Calculated properties

When the reaction [C2H5O]* + HfCl4 → Cl* + [C2H5O]HfCl3 at a full inhibitor layer of ethanol (bound by EtOH + OH* → C2H5O* + H2O; 3.4 per nm²), less one molecule per cell, on amorphous MoO₃ slab with a surface OH density of 4.1 per nm², modeling the native oxide on molybdenum (1.46 nm² surface unit cell, gas-phase pressure of 10 Pa) is calculated with transition-state theory on r2SCAN+rVV10 (remark: not checked against measurements; no saddle was found; one patch of a glass that a learned potential made; the products lie above the transition state; with estimated vibrations), the log10 of the site-normalized forward reaction rate in s⁻¹ at 250 °C, treating the reaction as irreversible is 4.1.